Task: estimate the B2GP-PLYP-D3(BJ)//ωB97X-D3(BJ) result for gaseous RuOBr (name: bromooxoruthenium) (remark: not checked against measurements).
Answer: first VDE of the corresponding monoanion 3.02 eV

Q: What does PBEsol ΔSCF on r2SCAN+rVV10 geometries give for a Cl atom (in BCl; bonded to B) of reacted BCl3 (split into BCl (on Mo) and 2 × Cl (on Mo)) on pristine Mo(110) (surface coverage 0.89 nm⁻²) (remark: its lab check passed, but had no case like this; other products may be lower)?
A: The binding energy Eb of the chlorine 2p3/2 level with respect to the Fermi energy after calibration to one experimental line is 198.67 eV.